| crystal | space group | system | functional | remark | result |
|---|---|---|---|---|---|
| monoclinic intermetallic AgCuIn4 | C2/m, monoclinic | - | GGA-PBEsol | doubtful: it relaxed to a cell whose proportions differ from the given one's by over 8% | mean density of states in a window of roughly ±0.2 eV centred on EF 0.360 states/eV per atom |
| tetragonal intermetallic Mg6CdAl | P4/mmm, tetragonal | - | r²SCAN | - | ΔEf -0.03 eV per atom |
| monoclinic Cu2HgGeSeS2Te | Cm, monoclinic | - | BEEF-vdW | doubtful: the gap is so narrow that the bands may be crossed or inverted | calculated minimum direct band gap 0.017 eV |
| monoclinic CrIBr2 | C2, monoclinic | antiferromagnetic order between adjacent (100) planes | r²SCAN+rVV10 | - | ρ_calc 4.730 g/cm3; average distance from each atom to its closest neighbor 2.562 Å |
| rhombohedral SnGeGa4Se8 | R3m, rhombohedral | cell parameters taken from SnGeIn4Se8 | HSE | - | calculated bandgap energy 0.00 eV |
| rhombohedral intermetallic PuNi3 | R-3m, rhombohedral | - | GGA-PBEsol | doubtful | total magnetic moment per atom 1.13 μB per atom |
| orthorhombic intermetallic Ir3Fe3Cu2 | Cmmm, orthorhombic | under biaxial strain of -3.6% in the (001) plane | OFR2 | - | calculated bandgap energy 0.00 eV |
| tetragonal intermetallic Ti2RuNi2Ga5 | P4/mmm, tetragonal | - | GGA-PBEsol | - | average volume per atom 13.6 Å³ per atom |
| rhombohedral zinc iron germanide Zn2Fe3Ge | R-3m, rhombohedral | cell parameters taken from Mg2Fe3Ge | GGA-PBEsol | - | mean density of states in a window of roughly ±0.2 eV centred on EF 0.798 states/eV per atom; spin polarisation in the vicinity of the Fermi level -63.75 %; largest atomic spin magnetic moment 2.102 μ_B; magnetocrystalline anisotropy K per atom (K > 0 for an easy axis) -0.088 meV/atom; K_MCA (> 0 for an easy axis) -1.022 MJ/m³; orbital contribution to the magnetic moment of the most magnetic element 0.058 μ_B |
| tetragonal intermetallic VFeGa | I4mm, tetragonal | - | r²SCAN | - | bulk elastic modulus 201 GPa |
| Pd6NiBi | P4/mmm | +2% uniaxial strain along [001] | GGA-PBEsol | - | calculated bandgap energy 0.00 eV |
| tetragonal manganese phosphide Mn3P | I-4, tetragonal | -1.6% strain applied along the [001] axis | GGA-PBEsol | - | mean density of states in a window of roughly ±0.4 eV centred on EF 1.159 states/eV per atom; spin polarisation in the vicinity of the Fermi level 0.39 %; largest atomic spin magnetic moment 0.863 μ_B; elastic strain energy 2.963 meV/atom; tension-positive uniaxial stress -6.151 GPa |
| trigonal lead manganese fluoride PbMn2F6 | P-31m, trigonal | ferromagnetically ordered | r²SCAN | - | largest atomic spin magnetic moment 4.608 μ_B |
| rhombohedral intermetallic ScPdCu3Ni | R3m, rhombohedral | under biaxial strain of +1% in the (0001) plane | r²SCAN | - | ε⊥ (normal to the (0001) plane) -0.856 % |
| tetragonal intermetallic Mn2Co3Pt2Ni | I-4m2, tetragonal | - | GGA-PBEsol | - | ρ_calc 12.96 g/cm3; average distance from each atom to its closest neighbor 2.537 Å; a-axis lattice constant 3.629 Å; cell parameter along the c axis 14.32 Å; avg. NN distance at the Mn site (12 neighbors) 2.554 Å |
| trigonal zirconium niobium chromium nitride Zr2Nb3CrN6 | P3m1, trigonal | - | r²SCAN | - | mean density of states in a window of roughly ±0.4 eV centred on EF 0.390 states/eV per atom; spin polarisation in the vicinity of the Fermi level -1.63 %; largest atomic spin magnetic moment 2.506 μ_B |